First-principles data

formula, symmetry, system, theory, result
AgSr2O2Br, "R-3m, #166", "(11-20) slab, slab thickness = 6.0 Å", DFT-r2SCAN, specific surface energy 0.69 J/m2
BaV3O8, P21/m, "Ru substituting for V (site 2 of 3), 1 in 12", DFT-PBEsol, total magnetic moment per cell 2.998 μB; highest spin moment of any atom 0.627 μB
HfSTe, P3m1, "sheet, 3 layers", r2SCAN+D3(BJ), cleavage energy Ecl 0.36 J/m2
KNaTlPO4, I-4, -, DFT-r2SCAN, mean atomic volume 15.9 Å³/atom